Simulation summary

r²SCAN gives CsAuHgTe2 [Cmme, #67] an average volume per atom of 38.0 Å^3/atom. GGA-PBEsol gives Fe2Pd3Ni3 [Pm, #6] (-0.75% (001) biaxial strain) a lattice constant a of 4.392 Å, a lattice parameter b of 2.616 Å, a lattice parameter c of 8.695 Å, a calculated density of 10.32 g/cm³, an average nearest-neighbor distance of 2.503 Å and a shortest center-to-vertex distance in the Fe coordination polyhedron of 2.451 Å. GLLB-SC gives BaSrSnS4 [I4mm, #107] a harmonic mean of the directional hole effective masses of 1.111 m0. HISS gives HfTiNbSn [P4mm] (-0.8% biaxial strain in the (001) plane) a D(E) averaged from about 0.2 eV below to about 0.2 eV above E_F of 0.418 states/eV per atom, a Fermi-surface average of v_F of 5.417 10⁵ m/s, a strain energy per atom of 1.760 meV atom⁻¹ and an average in-plane stress (σ_xx + σ_yy)/2 (tensile > 0) of -1.825 GPa.